Computed values

PtPd₃Se₈ (C2/m) / LDA / density of states within about 0.4 eV of the Fermi level: 0.389 states/eV per atom
Hf₃V₂Se₉Te (P3m1), neutral Hf_V (next to 3 Se and 3 Te), 45-atom cell, chemical potentials of the pure elements / rVV10 (remark: doubtful) / formation energy: -1.7 eV
Mg4La3Sc (P4/mmm), neutral Mg vacancy (9-fold site), 32-atom cell, from the pure elements / AM05 (remark: doubtful: it includes the strain energy of another functional's geometry) / formation energy: 1.7 eV
LaNi4Si2 (I4/mcm) / PBEsol / lowest optical phonon at the zone centre (negative if imaginary): 47.80 cm⁻¹
Nb₅Te₄ (I4/m), Sn_Nb (12-fold site), 1-in-15 replacement / WC (remark: doubtful: it includes the strain energy of another functional's geometry) / substitution energy: 1.4 eV
Sc₄Ir₃ (R-3m) / PBEsol / elastic constant C33: 192.9 GPa / elastic constant C44: 62.82 GPa / Poisson's ratio (Hill average): 0.327 / longitudinal speed of sound in a polycrystal: 4.636 km/s / transverse speed of sound in a polycrystal: 2.351 km/s / elastic Debye temperature: 298.4 K
YVGe (P4/nmm) / r2SCAN / density of states within about 0.4 eV of the Fermi level: 0.571 states/eV per atom / spin polarisation near the Fermi level: 19.27 % / largest spin moment on one atom: 0.212 μB
rock-salt ZnO (Fm-3m), Zr substituting for Zn, 1 in 27 / optB88-vdW (remark: doubtful: it includes the strain energy of another functional's geometry) / substitution energy: -2.6 eV
BaNiAuP (101) (P4/nmm), 3.7 Å slab / r²SCAN+SOC / calculated band gap: 0.3 eV
Ti₆Ge₂Si (P31m) / WC / density of states within about 0.4 eV of the Fermi level: 0.728 states/eV per atom
Al4P2AsSb (I-4), Si substituting for P (site 1 of 2), 1 in 8 / DD-RSH-CAM / calculated gap between filled and empty levels: 0.000 eV / largest spin moment on one atom: 0.173 μB
6R-TaSe2 (R3m), Ge substituting for Se (site 1 of 4), 1 in 16 / r²SCAN+D3(BJ) (remark: doubtful: the cells may differ in a second way, such as a distortion that only some of them made, so their differences needn't come from the stated change) / substitution energy: 2.4 eV